crystal  case  theory  remark  result
a shorted capacitor of polar (Pca21) Hf0.5Zr0.5O2 (111) between Mo-ended MoN(0001) electrodes  6 cation planes thick, ordered alloy, NiAs-type MoN strained to fit the film, abrupt single-domain model, polarization counted from cubic fluorite  r2SCAN+rVV10  this method missed its lab check; the electrode is strained by up to 5.4%; includes any change in the interface's bonding  change in the electron barrier on polarization switching (pointing away from the electrode minus toward it) 0.26 eV; change in the electron barrier on polarization switching (pointing away from the electrode minus toward it, scaled to a thick film) 0.31 eV; effective screening length 0.042 Å
T-phase (P4mm) PbTiO₃ (001) layer between two grounded Pt (001) contacts  17 cation planes thick, ending in PbO, at -1% biaxial strain, fcc Pt strained to fit the film, abrupt single-domain model  RPBE on r2SCAN+rVV10 geometries  the same calculation in r2SCAN+rVV10 missed its lab check; includes any change in the interface's bonding  change in the electron barrier on polarization switching (pointing away from the electrode minus toward it) 0.42 eV
a shorted capacitor of polar (Pca21) HfO2 (001) between C-ended TaC(111) electrodes  8 cation planes thick, rock-salt TaC strained to fit the film, single domain, polarization counted from cubic fluorite  RPBE on r2SCAN+rVV10 geometries  the same calculation in r2SCAN+rVV10 missed its lab check; an electrode reconstructed; an interface reacted; includes any change in the interface's bonding  change in the electron barrier on polarization switching (pointing away from the electrode minus toward it) -0.43 eV
a shorted capacitor of wurtzite Zn0.67Mg0.33O (0001) between Ta-ended TaN(111) electrodes  8 cation planes thick, ordered alloy with zigzag chains of the rarer cation, rock-salt TaN strained to fit the film, single domain  RPBE on r2SCAN+rVV10 geometries  the same calculation in r2SCAN+rVV10 missed its lab check; an interface reacted; carriers spilled into the film in r2SCAN+rVV10, so barriers and fields reflect a pinned band edge, not the interface; includes any change in the interface's bonding  change in the electron barrier on polarization switching (pointing away from the electrode minus toward it) 0.42 eV
T-phase (P4mm) BaTiO₃ (001) layer between two grounded Ir (001) contacts  17 cation planes thick, ending in BaO, fcc Ir strained to fit the film, abrupt single-domain model  r2SCAN+rVV10  this method missed its lab check; carriers spilled into the film in r2SCAN+rVV10, so barriers and fields reflect a pinned band edge, not the interface; includes any change in the interface's bonding  change in the electron barrier on polarization switching (pointing away from the electrode minus toward it) -1.09 eV; change in the electron barrier on polarization switching (pointing away from the electrode minus toward it, scaled to a thick film) -0.86 eV; effective screening length -0.110 Å
a shorted capacitor of wurtzite Al0.67Sc0.33N (0001) between Ti(0001) electrodes  8 cation planes thick, ordered alloy with zigzag chains of the rarer cation, hcp Ti strained to fit the film, single domain  LDA on r2SCAN+rVV10 geometries  the same calculation in r2SCAN+rVV10 missed its lab check; an electrode reconstructed; an interface reacted; includes any change in the interface's bonding  change in the electron barrier on polarization switching (pointing away from the electrode minus toward it) -0.20 eV
a shorted capacitor of tetragonal (P4mm) BaTiO3 (001) between SrO-ended SrRuO3(001) electrodes  17 cation planes thick, ending in TiO2, at -2.2% biaxial strain, cubic perovskite SrRuO3 strained to fit the film, abrupt single-domain model  spin-polarized r2SCAN+rVV10 on geometries relaxed without spin  the same calculation in r2SCAN+rVV10 missed its lab check; sensitive to spin; a band edge is near the Fermi level in r2SCAN+rVV10, so carriers may spill into the film; includes any change in the interface's bonding  change in the electron barrier on polarization switching (pointing away from the electrode minus toward it) 1.11 eV
a shorted capacitor of tetragonal (P4mm) PbTiO3 (001) between Ir-ended IrAl(001) electrodes  17 cation planes thick, ending in TiO2, CsCl-type IrAl strained to fit the film, abrupt single-domain model  r2SCAN+rVV10  this method missed its lab check; the electrode is strained by up to 8.3%; carriers spilled into the film in r2SCAN+rVV10, so barriers and fields reflect a pinned band edge, not the interface; includes any change in the interface's bonding  change in the electron barrier on polarization switching (pointing away from the electrode minus toward it) 0.94 eV; change in the electron barrier on polarization switching (pointing away from the electrode minus toward it, scaled to a thick film) 1.11 eV; effective screening length 0.054 Å
a shorted capacitor of polar (Pca21) Hf0.5Zr0.5O2 (111) between Ru(0001) electrodes  6 cation planes thick, ordered alloy, hcp Ru strained to fit the film, abrupt single-domain model, polarization counted from cubic fluorite, with 1 O added for each outermost cation at its top interface, at the bottom electrode  RPBE on r2SCAN+rVV10 geometries  the same calculation in r2SCAN+rVV10 missed its lab check; includes any change in the interface's bonding  change in the electron barrier on polarization switching (pointing away from the electrode minus toward it) -0.15 eV
short-circuited Pt(111)/wurtzite Al₀.₆₇Sc₀.₃₃N(0001)/Pt(111) capacitor  8 cation planes thick, ordered alloy with zigzag chains of the rarer cation, fcc Pt strained to fit the film, single domain, with 1 N added for each outermost cation at its top interface, at the top electrode  spin-polarized r2SCAN+rVV10 on geometries relaxed without spin  the same calculation in r2SCAN+rVV10 missed its lab check; an interface reacted; includes any change in the interface's bonding  change in the electron barrier on polarization switching (pointing away from the electrode minus toward it) 0.49 eV
shorted FeCAP made of (001)-oriented Pca21 Hf₀.₅Zr₀.₅O₂ and (111)-oriented, hafnium-terminated HfN electrodes  8 cation planes thick, ordered alloy, rock-salt HfN strained to fit the film, abrupt single-domain model, polarization counted from cubic fluorite  TASK on r2SCAN+rVV10 geometries  the same calculation in r2SCAN+rVV10 missed its lab check; the electrode is strained by up to 5.3%; includes any change in the interface's bonding  change in the electron barrier on polarization switching (pointing away from the electrode minus toward it) 0.39 eV
a shorted capacitor of tetragonal (P4mm) PbTiO3 (001) between SrO-ended SrNbO3(001) electrodes  17 cation planes thick, ending in TiO2, cubic perovskite SrNbO3 strained to fit the film, abrupt single-domain model  RPBE on r2SCAN+rVV10 geometries  the same calculation in r2SCAN+rVV10 missed its lab check; sensitive to the k-mesh; carriers spilled into the film in r2SCAN+rVV10, so barriers and fields reflect a pinned band edge, not the interface; includes any change in the interface's bonding  change in the electron barrier on polarization switching (pointing away from the electrode minus toward it) 0.53 eV
(001)-oriented polar orthorhombic Hf₀.₅Zr₀.₅O₂ (space group Pca2_1) between short-circuited (110)-oriented molybdenum electrodes  8 cation planes thick, ordered alloy, bcc Mo strained to fit the film, abrupt single-domain model, polarization counted from cubic fluorite, with Al in place of all the outermost cations and 1/2 O removed for each outermost cation at its top interface, at the bottom electrode  LDA on r2SCAN+rVV10 geometries  the same calculation in r2SCAN+rVV10 missed its lab check; includes any change in the interface's bonding  change in the electron barrier on polarization switching (pointing away from the electrode minus toward it) 0.09 eV
shorted FeCAP made of (001)-oriented Pca21 Hf₀.₅Zr₀.₅O₂ and (111)-oriented, nitrogen-terminated VN electrodes  8 cation planes thick, ordered alloy, rock-salt VN strained to fit the film, abrupt single-domain model, polarization counted from cubic fluorite  RPBE on r2SCAN+rVV10 geometries  the same calculation in r2SCAN+rVV10 missed its lab check; an electrode reconstructed; sensitive to spin; includes any change in the interface's bonding  change in the electron barrier on polarization switching (pointing away from the electrode minus toward it) -0.96 eV
shorted thin-film capacitor of wurtzite-structured AlN(0001) with Si-terminated NiSi₂(001) as top and bottom electrodes  8 cation planes thick, fluorite-type NiSi2 strained to fit the film, abrupt single-domain model  LDA on r2SCAN+rVV10 geometries  the same calculation in r2SCAN+rVV10 missed its lab check; an electrode reconstructed; includes any change in the interface's bonding  change in the electron barrier on polarization switching (pointing away from the electrode minus toward it) -0.65 eV
shorted thin-film capacitor of wurtzite-structured Al₀.₇₅Sc₀.₂₅N(0001) with N-terminated ZrN(111) as top and bottom electrodes  8 cation planes thick, ordered alloy with zigzag chains of the rarer cation, rock-salt ZrN strained to fit the film, single domain  RPBE on r2SCAN+rVV10 geometries  the same calculation in r2SCAN+rVV10 missed its lab check; an electrode reconstructed; an interface reacted; includes any change in the interface's bonding  change in the electron barrier on polarization switching (pointing away from the electrode minus toward it) 0.52 eV
a shorted capacitor of polar (Pca21) HfO2 (001) between O-ended RuO2(100) electrodes  8 cation planes thick, rutile RuO2 strained to fit the film, abrupt single-domain model, polarization counted from cubic fluorite  LDA on r2SCAN+rVV10 geometries  the same calculation in r2SCAN+rVV10 missed its lab check; an electrode reconstructed; sensitive to spin; includes any change in the interface's bonding  change in the electron barrier on polarization switching (pointing away from the electrode minus toward it) 1.55 eV
P4mm PbTiO₃(001) slab between two IrO₂-terminated SrIrO₃(001) electrodes held at the same potential  17 cation planes thick, ending in PbO, cubic perovskite SrIrO3 strained to fit the film, abrupt single-domain model  LDA on r2SCAN+rVV10 geometries  the same calculation in r2SCAN+rVV10 missed its lab check; a band edge is near the Fermi level in r2SCAN+rVV10, so carriers may spill into the film; includes any change in the interface's bonding  change in the electron barrier on polarization switching (pointing away from the electrode minus toward it) 0.95 eV
shorted capacitor of wurtzite Al0.67Sc0.33N (0001) on Ti-ended TiN(111) and under Al(111)  8 cation planes thick, ordered alloy with zigzag chains of the rarer cation, rock-salt TiN and fcc Al strained to fit the film, abrupt single-domain model, at the top electrode  RPBE on r2SCAN+rVV10 geometries  the same calculation in r2SCAN+rVV10 missed its lab check; the bottom electrode is strained by up to 5.6%; an electrode reconstructed; includes any change in the interface's bonding  change in the electron barrier on polarization switching (pointing away from the electrode minus toward it) 0.05 eV
shorted FeCAP made of (001)-oriented Pca21 Hf₀.₅Zr₀.₅O₂ and (111)-oriented, niobium-terminated NbN electrodes  8 cation planes thick, ordered alloy, rock-salt NbN strained to fit the film, abrupt single-domain model, polarization counted from cubic fluorite  PBEsol with a finer k-mesh on r2SCAN+rVV10 geometries  the same calculation in r2SCAN+rVV10 missed its lab check; an electrode reconstructed; a band edge may be pinned at the Fermi level; includes any change in the interface's bonding  change in the electron barrier on polarization switching (pointing away from the electrode minus toward it) 0.49 eV
T-phase (P4mm) BaTiO₃ (001) layer between two grounded Fe (001) contacts  17 cation planes thick, ending in TiO2, bcc Fe strained to fit the film, abrupt single-domain model  PBEsol with a finer k-mesh on r2SCAN+rVV10 geometries  the same calculation in r2SCAN+rVV10 missed its lab check; carriers spilled into the film in r2SCAN+rVV10, so barriers and fields reflect a pinned band edge, not the interface; includes any change in the interface's bonding  change in the electron barrier on polarization switching (pointing away from the electrode minus toward it) 0.23 eV
a shorted capacitor of wurtzite AlN (0001) between Co-ended CoAl(001) electrodes  8 cation planes thick, CsCl-type CoAl strained to fit the film, abrupt single-domain model  r2SCAN+rVV10  this method missed its lab check; includes any change in the interface's bonding  change in the electron barrier on polarization switching (pointing away from the electrode minus toward it) 0.62 eV; change in the electron barrier on polarization switching (pointing away from the electrode minus toward it, scaled to a thick film) 0.64 eV; effective screening length 0.021 Å
shorted thin-film capacitor of wurtzite-structured Al₀.₆₇Sc₀.₃₃N(0001) with Ti-terminated TiN(111) as top and bottom electrodes  12 cation planes thick, ordered alloy with zigzag chains of the rarer cation, rock-salt TiN strained to fit the film, abrupt single-domain model  r2SCAN+rVV10  this method missed its lab check; the electrode is strained by up to 5.6%; includes any change in the interface's bonding  change in the electron barrier on polarization switching (pointing away from the electrode minus toward it) -1.07 eV; change in the electron barrier on polarization switching (pointing away from the electrode minus toward it, scaled to a thick film) -1.01 eV; effective screening length -0.042 Å
a shorted capacitor of polar (Pca21) Hf0.5Zr0.5O2 (111) between V(111) electrodes  6 cation planes thick, ordered alloy, bcc V strained to fit the film, abrupt single-domain model, polarization counted from cubic fluorite  RPBE on r2SCAN+rVV10 geometries  the same calculation in r2SCAN+rVV10 missed its lab check; an electrode reconstructed; includes any change in the interface's bonding  change in the electron barrier on polarization switching (pointing away from the electrode minus toward it) -0.18 eV